Calculated properties

Ga₄N₃Sb [P3m1, #156] | r2SCAN | lowest optical phonon at the zone centre (negative if imaginary) 39.58 cm⁻¹
ordered Hf₀.₂₅Zr₀.₅Ti₀.₂₅N [Pmm2, #25] | MS2 | volume 11.2 Å³ per atom
BiRb₄AsSb₄ [Fmm2, #42] | r2SCAN | calculated smallest direct gap 0.365 eV
BiTl₃Se₃ [R3m, #160] | LDA | hole mass (harmonic mean over directions) 0.228 m_e
AlIn3Sn2S2 [C2] | r2SCAN | calculated band gap 0.29 eV
Ag₂Cu₃Sr [Imm2, #44] | WC | volume 17.4 Å³ per atom
Mo₂WSTe₃Se₂ [Cm, #8] | rVV10 | lowest optical phonon at the zone centre (negative if imaginary) 75.99 cm⁻¹
Sb₃Se₂ [R3̄m, #166], biaxially strained by -1.2% in the (0001) plane | SevenNet-l3i5 (machine-learned potential) (remark: without LO-TO splitting) | top optical phonon 164 cm⁻¹
ordered TlOCl₀.₅I₀.₅ [Pmm2, #25] | r2SCAN (remark: doubtful: it includes the strain energy of another functional's geometry) | energy of formation -0.73 eV per atom
PtVNb₆ [Pm3̄, #200] | LAK | volume 17.9 Å³ per atom
BaTiN2 [P4/nmm] | PBEsol+DMFT | largest lasting moment of a d shell in the paramagnet 0.020 μB | largest instantaneous moment of a d shell 1.382 μB
SnTiSr₄O₈ [C2/m, #12] | rigid-ion Morse (force field) (remark: doubtful) | elastic Debye temperature 449.8 K
RuNiGe [P4/nmm] | PBEsol | resistivity times mean free path, ρλ (in the basal plane) 9.132 10⁻¹⁶ Ω m² | resistivity times mean free path, ρλ (along c) 15.64 10⁻¹⁶ Ω m²
Pd2PtSe6 [R-3] | rVV10 | bulk modulus 61 GPa
Ga3PAs2 [P3m1], +1% uniaxial strain along [0001] | MS2 | energy relative to the unstrained cell 1.020 meV/atom | uniaxial stress, positive in tension 1.442 GPa
La₃KCs₂Te₅Se [P1, #1] | PET-MAD-S 1.6 (machine-learned potential) | volume 41.0 Å³ per atom
lutetium orthoniobate [P4/nbm, #125] | HSE06 | calculated smallest direct gap 5.182 eV
germanium(IV) sulfide [I4̄2d, #122], pressure: 6 GPa | PBEsol (remark: doubtful: two programs disagree under PBEsol) | mean lattice thermal conductivity at 300 K 4.812 W/(m K) | lattice thermal conductivity along the c axis at 300 K 6.444 W/(m K) | mean lattice thermal conductivity at 300 K with a single isotope of each element 4.987 W/(m K)
In₂CuAsSe₂ [I4̄m2, #119], biaxially strained by +1.5% in the (001) plane | MACE-MPA-0 (machine-learned potential) (remark: without LO-TO splitting) | top optical phonon 213 cm⁻¹
GaAlSb2 [P21/m] | PBEsol | volume 29.2 Å³ per atom
MgSnO3 [Pm-3m] | PET-MAD-S 1.6 (machine-learned potential) | volume 12.6 Å³ per atom
AlZn₂Cu [Pmmn, #59] | r2SCAN | energy of formation -0.06 eV per atom
Ag₂CaSeTe [P3m1, #156] | r2SCAN | volume 25.4 Å³ per atom
Ga₂AlZn₆V₃ [C2/m, #12] | PBEsol | calculated band gap 0.00 eV